First-principles data

We ran r2SCAN+U on CoFeO(PO4) (Pnma, no. 62) (600 K) and found that its a-axis κph within one 100 nm crystallite is 1.5 W/(m·K), its intragrain lattice thermal conductivity along b for a grain size of 100 nm is 2.4 W/(m·K) and its κL along c in a single 100 nm grain is 1.6 W/(m·K).
We ran r2SCAN+rVV10 on alpha-GeTe and found that its specific heat capacity at 300 K is 0.246 J g⁻¹ K⁻¹.
When Ta2FePtSn2 (I-42d) is calculated with r2SCAN, the static dielectric constant κ is 31.0.
When Mg2GeS4 (I-42m, no. 121) (600 K) is calculated with r2SCAN, the frequency at 50% cumulative lattice thermal conductivity for 100 nm grains is 60 cm^-1 and the frequency at 90% cumulative lattice thermal conductivity for 100 nm grains is 202 cm^-1.
When Ca3NbN3 (Cmcm, no. 63) is calculated with r2SCAN, the vibrational free energy F_vib at T = 50 K is 55 meV atom⁻¹, the vibrational free energy F_vib at T = 100 K is 54 meV atom⁻¹, the vibrational free energy F_vib at T = 200 K is 43 meV atom⁻¹, the vibrational free energy F_vib at T = 298 K is 24 meV atom⁻¹, the vibrational free energy F_vib at T = 600 K is -73 meV atom⁻¹ and the vibrational free energy F_vib at T = 1000 K is -259 meV atom⁻¹.
When SrVSeO6 (P-31c, no. 163) is calculated with r2SCAN, the mean on-site interatomic force constant (IFC) for Sr is 93 N/m, the mean on-site interatomic force constant (IFC) for V is 408 N/m, the mean on-site interatomic force constant (IFC) for Se is 587 N/m and the mean on-site interatomic force constant (IFC) for O is 227 N/m.
We ran r2SCAN on Ba2(TeO2)(TeO3) (Pm, no. 6) and found that its elastic modulus c11 is 84.0 GPa, its elastic modulus c12 is 41.8 GPa, its elastic modulus c13 is 24.2 GPa, its elastic modulus c22 is 87.7 GPa, its elastic modulus c23 is 23.4 GPa and its elastic modulus c33 is 65.6 GPa.
When SrCu4Sn2 (I4/mcm, no. 140) is calculated with r2SCAN, the rms displacement of Sr along c at 298 K is 0.111 Å, the 298 K rms displacement ⟨u_⊥c²⟩^(1/2) of strontium atoms is 0.099 Å, the rms displacement of Cu along c at 298 K is 0.087 Å, the 298 K rms displacement ⟨u_⊥c²⟩^(1/2) of copper atoms is 0.121 Å, the rms displacement of Sn along c at 298 K is 0.080 Å and the 298 K rms displacement ⟨u_⊥c²⟩^(1/2) of tin atoms is 0.100 Å.
We ran r2SCAN+U on BaMoO3 (Cm) (remark: has imaginary modes; without LO-TO splitting) and found that its ω_max(Γ) is 669 cm^-1.
When BaNd2PdO5 (P4/mbm) (at 600 K) is calculated with r2SCAN, the median mean free path of heat-carrying phonons is 4.6 nm, the thermal-conductivity-weighted median phonon group velocity is 2.4 km/s and the median τ of heat-carrying phonons is 1.9 ps.
When electron carriers in Ti2TlC (P6_3/mmc, no. 194) is calculated with r2SCAN with spin–orbit coupling (remark: The undoped crystal's own electrons and holes change the coefficient by 10 μV/K or more up to 10²¹ per cm³ at 300 K, up to 10²¹ at 600 K and up to 10²¹ at 900 K, and the second set's often at heavier doping and lower temperature too. Those values, of which some even have their sign reversed, hang on the overlap, and on giving electrons and holes the same relaxation time. r2SCAN can close a real gap. HSE06 gives these bands no gap), the Seebeck coefficient S at T = 600 K and doping concentration 1e+18 cm⁻³ is 21 μV/K, the Seebeck coefficient S at T = 600 K and doping concentration 1e+19 cm⁻³ is 21 μV/K, the Seebeck coefficient S at T = 600 K and doping concentration 1e+20 cm⁻³ is 20 μV/K and the Seebeck coefficient S at T = 600 K and doping concentration 1e+21 cm⁻³ is 19 μV/K.
When CrGeWO6 (P4_2nm, no. 102) (300 K) is calculated with r2SCAN+U, the lattice thermal conductivity (kL) is 25 W/(m·K), the κL (isotopically pure) is 26 W/(m·K), the polycrystalline lattice thermal conductivity (100 nm grain size) is 11 W/(m·K), the phonon thermal diffusivity is 8.8 mm²/s, the CV/V is 2.87 MJ/(m³ K) and the heat-capacity-weighted anharmonic phonon linewidth as a percentage of frequency is 0.84.
We ran r2SCAN with spin–orbit coupling on electrons in Hf2ZrN4 (Cmcm) (remark: The undoped crystal's own electrons and holes change the coefficient by 10 μV/K or more up to 10¹⁸ per cm³ at 300 K, up to 10¹⁹ at 600 K and up to 10²⁰ at 900 K, and the second set's often at heavier doping and lower temperature too. Those values hang on the gap, and on giving electrons and holes the same relaxation time. r2SCAN usually makes a gap too narrow. HSE06 gives these bands a gap of 0.72 eV) and found that its Seebeck coefficient S at T = 900 K and doping concentration 1e+18 cm⁻³ is -60 μV/K, its Seebeck coefficient S at T = 900 K and doping concentration 1e+19 cm⁻³ is -96 μV/K, its Seebeck coefficient S at T = 900 K and doping concentration 1e+20 cm⁻³ is -177 μV/K and its Seebeck coefficient S at T = 900 K and doping concentration 1e+21 cm⁻³ is -63 μV/K.
When Ba2Cu2TeSF2 (P4mm) is calculated with r2SCAN (remark: has imaginary modes), the optical dielectric constant is 5.59, the optical refractive index is 2.36, the linear birefringence is 0.403, the reflectivity below the band gap is 0.164, the αe is 24.3 Å³ per formula unit and the max. polar LO freq. is 352 cm^-1.
When free holes in CaAl2Si2-type BaCd2As2 (P-3m1, no. 164) is calculated with HSE06 with spin–orbit coupling, the peak τ-scaled power factor σS²/τ at 300 K is 6.2 ×10¹⁰ W/(m K² s), the peak τ-scaled power factor σS²/τ at 600 K is 23 ×10¹⁰ W/(m K² s) and the peak τ-scaled power factor σS²/τ at 900 K is 45 ×10¹⁰ W/(m K² s).
When free holes in Li3DySb2 (P-3m1, no. 164) is calculated with r2SCAN with spin–orbit coupling (remark: The undoped crystal's own electrons and holes change the coefficient by 10 μV/K or more up to 10¹⁹ per cm³ at 300 K, up to 10²⁰ at 600 K and up to 10²⁰ at 900 K, and the second set's often at heavier doping and lower temperature too. Those values, of which some even have their sign reversed, hang on the overlap, and on giving electrons and holes the same relaxation time. r2SCAN can close a real gap. In the DFT code and without spin-orbit coupling, HSE06 gives these bands a gap of 0.12 eV), the peak τ-scaled power factor σS²/τ at 300 K is 2.5 ×10¹⁰ W/(m K² s), the peak τ-scaled power factor σS²/τ at 600 K is 9.4 ×10¹⁰ W/(m K² s) and the peak τ-scaled power factor σS²/τ at 900 K is 21 ×10¹⁰ W/(m K² s).
We ran r2SCAN+U on dittmarite-type KNiPO4·H2O and found that its V/N is 10.8 A^3/atom.
When VPt3 (Pm-3m) (at 300 K) is calculated with r2SCAN (remark: metallic, and in good metals electrons carry most of the heat; the lattice part leaves out scattering by electrons, so may be too high), the PBEsol Wiedemann-Franz electronic thermal conductivity κel at 300 K is 46 W/(m·K), the lattice thermal conductivity (kL) is 6.2 W/(m·K), the κL (isotopically pure) is 6.2 W/(m·K), the polycrystalline lattice thermal conductivity (100 nm grain size) is 4.7 W/(m·K), the phonon thermal diffusivity is 2.3 mm²/s, the CV/V is 2.68 MJ/(m³ K) and the heat-capacity-weighted anharmonic phonon linewidth as a percentage of frequency is 1.2.
We ran r2SCAN with spin–orbit coupling on holes in SrSF (Cmce) and found that its Seebeck coefficient S at T = 600 K and doping concentration 1e+18 cm⁻³ is 614 μV/K, its Seebeck coefficient S at T = 600 K and doping concentration 1e+19 cm⁻³ is 416 μV/K, its Seebeck coefficient S at T = 600 K and doping concentration 1e+20 cm⁻³ is 219 μV/K and its Seebeck coefficient S at T = 600 K and doping concentration 1e+21 cm⁻³ is 48 μV/K.
We ran r2SCAN on Rb2Hf3OF12 (R-3m, no. 166) (600 K) and found that its median mean free path of heat-carrying phonons is 5.4 nm, its thermal-conductivity-weighted median phonon group velocity is 2.0 km/s and its median τ of heat-carrying phonons is 2.6 ps.
We ran r2SCAN with spin–orbit coupling on electron carriers in K2NiF4-type Ca2SiO4 and found that its Seebeck coefficient S at T = 300 K and doping concentration 1e+18 cm⁻³ is -434 μV/K, its Seebeck coefficient S at T = 300 K and doping concentration 1e+19 cm⁻³ is -241 μV/K and its Seebeck coefficient S at T = 300 K and doping concentration 1e+20 cm⁻³ is -85 μV/K.
When free holes in BaBi2F8 (C2/m, no. 12) is calculated with HSE06 with spin–orbit coupling, the Seebeck coefficient S at T = 900 K and doping concentration 1e+18 cm⁻³ is 735 μV/K, the Seebeck coefficient S at T = 900 K and doping concentration 1e+19 cm⁻³ is 536 μV/K, the Seebeck coefficient S at T = 900 K and doping concentration 1e+20 cm⁻³ is 338 μV/K and the Seebeck coefficient S at T = 900 K and doping concentration 1e+21 cm⁻³ is 145 μV/K.
We ran r2SCAN+rVV10 on Ba3Bi2 (P-3m1, no. 164) (300 K) and found that its lattice thermal conductivity (kL) is 0.91 W/(m·K), its κL (isotopically pure) is 0.91 W/(m·K), its polycrystalline lattice thermal conductivity (100 nm grain size) is 0.68 W/(m·K), its phonon thermal diffusivity is 1.0 mm²/s, its CV/V is 0.89 MJ/(m³ K) and its heat-capacity-weighted anharmonic phonon linewidth as a percentage of frequency is 3.1.
When Sc2AlMoO6 (R3, no. 146) (300 K) is calculated with r2SCAN+U, the median mean free path of heat-carrying phonons is 61 nm, the thermal-conductivity-weighted median phonon group velocity is 4.2 km/s and the median τ of heat-carrying phonons is 13 ps.